Relaxed structures from a DFT study of Br on Te's site in CdTe (F-43m)

They can include metastable forms, forms that only their symmetry keeps from distorting, and reference structures, such as a clean host or a free molecule. Many lattices were held, and may come from another functional. Learned potentials proposed many of the starting structures, and made any amorphous part.

A supercell with the defect (1 Br, 108 Cd and 107 Te atoms, charge +1), relaxed in r2SCAN:
216
Lattice="0 0 19.6721 0 19.6724 0 -19.6724 0 0" pbc="T T T"
Cd -19.634 0.001 0
Cd -13.132 0.009 0.008
Cd -16.392 3.288 0.001
Cd -9.835 3.275 0.001
Cd -19.666 6.562 0.001
Cd -13.114 6.556 0.001
Cd -6.566 6.57 0.008
Cd -16.394 9.837 0
Cd -9.843 9.834 -0.001
Cd -3.272 9.822 0.007
Cd -13.12 13.11 -0.001
Cd -0.003 13.117 0.001
Cd -16.385 16.387 0.007
Cd -6.652 0.101 0.099
Cd -3.194 16.314 0.073
Te -18.029 1.645 1.645
Te -11.471 1.634 1.636
Te -4.883 1.633 1.635
Te -14.752 4.918 1.642
Te -8.193 4.911 1.636
Te -1.635 4.925 1.646
Te -18.032 8.199 1.641
Te -11.474 8.194 1.64
Te -4.919 8.197 1.644
Te -14.756 11.476 1.64
Te -8.2 11.472 1.641
Te -1.642 11.479 1.635
Te -18.039 14.757 1.637
Te -11.481 14.752 1.642
Te -4.942 14.766 1.626
Te -14.757 18.033 1.644
Te -8.188 18.003 1.631
Te -1.648 18.06 1.628
Cd -16.394 0.001 3.286
Cd -9.834 0 3.275
Cd -19.669 3.285 3.285
Cd -13.113 3.278 3.28
Cd -6.557 3.276 3.277
Cd -16.391 6.56 3.281
Cd -9.835 6.555 3.279
Cd -3.281 6.562 3.286
Cd -13.114 9.836 3.279
Cd -6.559 9.835 3.284
Cd 0 9.838 3.279
Cd -16.396 13.115 3.279
Cd -9.839 13.114 3.28
Cd -3.277 13.12 3.271
Cd -13.12 16.395 3.283
Cd -6.551 16.395 3.315
Cd -0.006 16.393 3.274
Cd -3.276 19.669 3.318
Te -14.753 1.639 4.919
Te -8.192 1.634 4.913
Te -1.635 1.644 4.925
Te -18.032 4.921 4.921
Te -11.473 4.915 4.917
Te -4.919 4.913 4.914
Te -14.751 8.197 4.919
Te -8.197 8.196 4.918
Te -1.64 8.2 4.919
Te -18.033 11.476 4.917
Te -11.474 11.477 4.917
Te -4.917 11.484 4.91
Te -14.756 14.754 4.917
Te -8.199 14.752 4.921
Te -1.643 14.757 4.913
Te -18.041 18.032 4.912
Te -11.47 18.033 4.912
Te -4.916 18.032 4.937
Cd -19.667 0 6.562
Cd -13.115 -0.002 6.556
Cd -6.564 0.006 6.57
Cd -16.392 3.28 6.559
Cd -9.835 3.276 6.555
Cd -3.28 3.286 6.562
Cd -13.113 6.557 6.556
Cd -6.559 6.557 6.557
Cd -0.001 6.561 6.56
Cd -16.392 9.837 6.557
Cd -9.837 9.837 6.558
Cd -3.283 9.839 6.555
Cd -13.115 13.116 6.557
Cd -6.558 13.11 6.56
Cd 0 13.114 6.554
Cd -16.396 16.394 6.555
Cd -9.841 16.395 6.559
Cd -3.271 16.385 6.57
Te -18.033 1.64 8.199
Te -11.475 1.638 8.194
Te -4.918 1.643 8.198
Te -14.752 4.918 8.196
Te -8.197 4.917 8.195
Te -1.64 4.919 8.2
Te -18.031 8.197 8.196
Te -11.474 8.197 8.196
Te -4.92 8.198 8.197
Te -14.752 11.476 8.195
Te -8.198 11.478 8.199
Te -1.64 11.475 8.194
Te -4.918 14.749 8.198
Te -18.033 14.753 8.194
Te -11.474 14.756 8.198
Te -14.756 18.032 8.197
Te -8.2 18.032 8.198
Te -1.635 18.031 8.198
Cd -16.397 -0.001 9.837
Cd -9.842 -0.001 9.833
Cd -3.271 0.007 9.824
Cd -13.116 3.278 9.833
Cd -6.558 3.284 9.833
Cd -0.001 3.28 9.837
Cd -16.392 6.558 9.834
Cd -9.838 6.558 9.834
Cd -3.283 6.557 9.838
Cd -13.113 9.837 9.834
Cd -6.56 9.838 9.837
Cd 0.001 9.834 9.833
Cd -16.391 13.114 9.832
Cd -9.837 13.117 9.839
Cd -3.279 13.108 9.833
Cd -19.666 16.392 9.833
Cd -13.114 16.394 9.836
Cd -6.565 16.386 9.825
Te -14.757 1.64 11.475
Te -8.2 1.642 11.472
Te -1.643 1.636 11.481
Te -18.034 4.918 11.475
Te -11.476 4.917 11.474
Te -4.918 4.911 11.482
Te -14.752 8.196 11.473
Te -8.199 8.199 11.476
Te -1.639 8.195 11.474
Te -18.03 11.473 11.473
Te -11.474 11.478 11.477
Te -4.919 11.48 11.481
Te -1.634 14.748 11.471
Te -14.752 14.754 11.475
Te -8.194 14.758 11.483
Te -18.04 18.033 11.482
Te -11.471 18.032 11.482
Te -4.916 18.032 11.458
Cd -13.121 0 13.108
Cd -6.553 -0.001 13.077
Cd -0.006 0.001 13.119
Cd -16.398 3.28 13.113
Cd -9.841 3.281 13.111
Cd -3.278 3.274 13.12
Cd -13.116 6.558 13.113
Cd -6.559 6.561 13.108
Cd 0 6.556 13.113
Cd -16.39 9.833 13.111
Cd -9.838 9.839 13.115
Cd -3.28 9.832 13.108
Cd -19.667 13.108 13.11
Cd -13.114 13.115 13.115
Cd -6.558 13.117 13.118
Cd -16.392 16.393 13.107
Cd -9.835 16.394 13.119
Cd -3.278 16.394 13.076
Te -11.482 1.643 14.75
Te -4.919 8.196 14.75
Te -1.633 11.467 14.749
Te -18.027 14.748 14.749
Te -14.758 18.034 14.749
Te -18.04 1.638 14.757
Te -4.944 1.629 14.766
Te -14.757 4.918 14.753
Te -8.201 4.922 14.75
Te -1.643 4.914 14.757
Te -18.031 8.194 14.752
Te -11.476 8.198 14.754
Te -14.751 11.474 14.754
Te -8.194 11.481 14.758
Te -11.473 14.759 14.759
Te -4.885 14.758 14.762
Te -1.646 18.002 14.763
Te -8.189 18.063 14.763
Cd -3.191 0.082 16.31
Cd -6.651 16.297 16.297
Cd -16.385 0.009 16.385
Cd -13.121 3.284 16.393
Cd -6.555 3.318 16.395
Cd -0.006 3.276 16.394
Cd -16.394 6.556 16.394
Cd -9.844 6.559 16.393
Cd -3.272 6.571 16.385
Cd -19.664 9.831 16.393
Cd -13.114 9.836 16.395
Cd -6.567 9.823 16.386
Cd -16.39 13.106 16.392
Cd -9.835 13.119 16.392
Cd -3.276 13.073 16.396
Cd -19.632 16.394 16.394
Cd -13.133 16.388 16.386
Cd -9.878 19.67 16.396
Te -14.758 1.645 18.033
Te -8.19 1.631 18.003
Te -18.039 4.913 18.032
Te -11.471 4.911 18.034
Te -4.918 4.938 18.033
Te -14.753 8.196 18.034
Te -8.202 8.196 18.033
Te -1.634 8.196 18.033
Te -18.038 11.48 18.034
Te -11.47 11.482 18.032
Te -4.918 11.455 18.032
Te -14.757 14.75 18.033
Te -1.645 14.76 18.003
Te -18.016 18.034 18.033
Te -11.499 18.034 18.033
Br -4.904 18.033 18.031
Te -1.648 1.631 18.062
Te -8.189 14.762 18.063
Cd -3.279 3.321 19.669
Cd -6.552 13.078 19.67
Cd -9.877 16.399 19.668
